Computed values

Task: estimate the r2SCAN result for Li2In(HPO4)(PO4) in P2_1.
Answer: total magnetic moment per atom 0.00 μ_B/atom

Task: estimate the r²SCAN+rVV10 result for Se in R-3.
Answer: total magnetic moment per atom 0.00 μ_B/atom

Q: What does r2SCAN give for Mg2RhH4 in Immm?
A: The total magnetic moment per atom is 0.00 μ_B/atom.

Task: estimate the r2SCAN result for TiV5 in P-1.
Answer: total magnetic moment per atom 0.00 μ_B/atom

Q: What does r²SCAN+U give for rhombohedral LaFeO3 in R-3c?
A: The total magnetic moment per atom is 0.00 μ_B/atom.
Measurements on LaFeO3 (orthorhombic perovskite, Pnma) find a saturation moment per atom of 0.0088 μB (single crystal, in a saturating field, weak ferromagnetic moment of canted antiferromagnet).

Q: What does r2SCAN give for Nb10C7 in C2/m?
A: The total magnetic moment per atom is 0.00 μ_B/atom.

Task: estimate the r²SCAN+U result for HgMoO4 in C2/c.
Answer: total magnetic moment per atom 0.00 μ_B/atom

Q: What does r²SCANh give for angelellite (Fe4O3(AsO4)2) in P-1?
A: The total magnetic moment per atom is 0.00 μ_B/atom.